Calculated properties

compound & case & theory & remark & initial-state As 3d binding-energy shift (relative to the mean line inside the GaAs) [eV] \\
\hline
Al2O3 on As-terminated GaAs(001) & model's only As atom bonded to two Ga and one H in the GaAs in a stack & PBEsol on HSE06 geometries & atoms' shifts narrowly missed their lab check; one small model of the interface & -0.03 \\